Simulation summary

formula, system, theory, remark, distance between B and its 4th closest N neighbour [angstrom], B–N stretching force constant for the 4th nearest N atom [eV/Å²], distance between B and its 5th closest N neighbour [angstrom], B–N stretching force constant for the 5th nearest N atom [eV/Å²]
β-Si3N4, "point defect B_{i}, defect charge of +1", DFT-HSE06, its small supercell probably lowers the symmetry, 2.44, -2.6, 2.48, -3.0